{"compound": "AlTe", "space_group": "C2/m", "system": "ultrathin sheet, 2 layers", "method": "r2SCAN+D3(BJ)", "electron affinity [eV]": 3.16}
{"compound": "MgAs2", "system": "(001) thin film, about 8 Å thick, with Sb for the outermost As", "method": "optB88-vdW", "electron affinity [eV]": 3.47}
{"compound": "SrAuAs", "space_group": "P63/mmc", "system": "(11-20) facet, 8.9 Å film", "method": "LDA", "electron affinity [eV]": 3.34}
{"compound": "ordered Mg0.5Hg0.5S", "space_group": "Cm", "system": "(010) facet, 8.2 Å film", "method": "PBEsol", "electron affinity [eV]": 4.33}
{"compound": "YBiO4", "space_group": "P2/c", "system": "(001) facet, 10.9 Å film", "method": "HSE06", "electron affinity [eV]": 5.68}
{"compound": "ordered W0.5Mo0.5S0.5Se1.5", "space_group": "P21/m", "system": "ultrathin sheet, 4 layers", "method": "HISS", "electron affinity [eV]": 3.72}
{"compound": "MgBeZn2Te4", "space_group": "P3m1", "system": "(11-20) facet, 8.5 Å film", "method": "HSE06", "electron affinity [eV]": 2.77}
{"compound": "ZnVO3", "space_group": "Cmcm", "system": "(010) facet, 15.2 Å film", "method": "r2SCAN", "electron affinity [eV]": 4.44}
{"compound": "Mg2CdSe2Te", "space_group": "Cmc21", "system": "(100) surface, 13.0 Å film", "method": "HSEsol", "electron affinity [eV]": 3.45}
{"compound": "ordered CrSeCl0.5I0.5", "space_group": "Pmm2", "system": "ultrathin sheet, 2 layers", "method": "r2SCAN+rVV10", "remark": "doubtful", "electron affinity [eV]": 6.41}
{"compound": "CdZn2S3", "space_group": "R3m", "system": "(11-20) surface, 5.8 Å film", "method": "HSE06", "electron affinity [eV]": 3.38}
{"compound": "ordered InAs0.2Sb0.8", "space_group": "I-4", "system": "(100) facet, 20.3 Å film", "method": "r2SCAN+D4", "electron affinity [eV]": 3.68}
{"compound": "Ag5F3Br2", "space_group": "C2/m", "system": "(100) facet, 20.6 Å film", "method": "HSE06", "electron affinity [eV]": 5.18}
{"compound": "La2Se3", "space_group": "R-3c", "system": "(0001) surface, 13.0 Å film", "method": "LDA", "electron affinity [eV]": 4.77}
{"compound": "SrO2", "space_group": "Cmcm", "system": "(100) facet, 12.9 Å film", "method": "PBEsol", "electron affinity [eV]": 1.57}
{"compound": "RbCrSe2", "space_group": "P-3m1", "system": "(11-20) surface, 5.7 Å film", "method": "mBEEF", "electron affinity [eV]": 3.74}
{"compound": "RbSiH3", "space_group": "P21/m", "system": "(010) surface, 13.4 Å film", "method": "PBEsol", "electron affinity [eV]": 1.77}
{"compound": "ZrSnS4", "space_group": "Imma", "system": "(110) facet, 7.7 Å film", "method": "rSCAN", "electron affinity [eV]": 5.34}
{"compound": "K2NiO2", "system": "(110) thin film, about 11 Å thick", "method": "HSE06", "electron affinity [eV]": 1.37}
{"compound": "In2AlN3", "space_group": "I-4m2", "system": "(100) surface, 10.1 Å film", "method": "HSE06", "electron affinity [eV]": 4.18}
{"compound": "ordered In0.4Ga0.6P0.4Sb0.6", "space_group": "Cm", "system": "(010) facet, 6.4 Å film", "method": "r2SCAN", "electron affinity [eV]": 4.60}
{"compound": "MgZn5Se4Te2", "space_group": "P31m", "system": "(10-10) surface, 12.4 Å film", "method": "HISS", "electron affinity [eV]": 3.29}
{"compound": "UB2O6", "system": "substitutional beryllium impurity at the boron site in a sheet, 1 in 6", "method": "r2SCAN", "remark": "doubtful: the cell isn't fully relaxed", "electron affinity [eV]": 8.05}
{"compound": "PdPS", "space_group": "Pbcn", "system": "ultrathin sheet, 2 layers", "method": "rVV10", "electron affinity [eV]": 4.86}